We ran r2SCAN shifted to the HSE06 gap on CaHf4N6 (space group Cmcm) and found that its calculated blueshift of the absorption onset from the bandgap is 0.16 eV, its optical absorption edge at 10 μm⁻¹ (direct transitions only) is 2.61 eV, its α at 589 nm (direct transitions only) is 4.7 per μm and its ideal solar cell efficiency for a 0.5 μm thick absorber with direct absorption only is 25.0 %.
We ran r2SCAN+rVV10 on Cs<sub>4</sub>SmTb<sub>3</sub>Se<sub>8</sub> (space group R-3m) and found that its effective hole mass parallel to the ab plane is 0.52 m_0 and its hole effective mass along [001] is 3.7 m_0.
We ran r2SCAN with spin–orbit coupling on FeOCl-type ZrNI and found that its r2SCAN gap with SOC is 1.51 eV.
When Nb<sub>5</sub>VRu<sub>6</sub> (space group Immm) is calculated with r2SCAN meta-GGA, the density of states at the Fermi level is 0.62 per eV per atom.
When HfCo<sub>7</sub> (space group P4/mmm) is calculated with r2SCAN meta-GGA, the worst-axis ρ<sub>0λ</sub> is 20.4 ×10⁻¹⁶ Ω m² and the degree of transport spin polarisation is 5 %.
When Cs(NH<sub>3</sub>)OH (space group C2/m) is calculated with r2SCAN+rVV10, the zz component of the Cs electric-field-gradient tensor in its principal axis system is 3.34 ×10²¹ V/m², the EFG asymmetry parameter η at the Cs site is 0.08, the magnitude of the Cs quadrupole coupling constant is 0.277 MHz, the highest nuclear quadrupole resonance frequency of cesium is 0.059 MHz, the zz component of the O electric-field-gradient tensor in its principal axis system is 13.4 ×10²¹ V/m² and the EFG asymmetry parameter η at the O site is 0.05.
When Mg<sub>2</sub>Hf<sub>3</sub>Pt<sub>3</sub> (space group P6<sub>3</sub>/mcm) is calculated with r2SCAN meta-GGA, the interband imaginary permittivity ε″ at 0.5 eV is 41, the interband imaginary permittivity ε″ at 0.75 eV is 39, the interband imaginary permittivity ε″ at 1 eV is 35, the interband imaginary permittivity ε″ at 1.25 eV is 38, the interband imaginary permittivity ε″ at 1.5 eV is 31 and the interband imaginary permittivity ε″ at 2 eV is 22.
We ran r2SCAN meta-GGA on ScO (space group P63/mmc) and found that its interband imaginary permittivity ε″ at 0.5 eV is 11, its interband imaginary permittivity ε″ at 0.75 eV is 7.0, its interband imaginary permittivity ε″ at 1 eV is 5.1, its interband imaginary permittivity ε″ at 1.25 eV is 4.6, its interband imaginary permittivity ε″ at 1.5 eV is 4.9 and its interband imaginary permittivity ε″ at 2 eV is 5.3.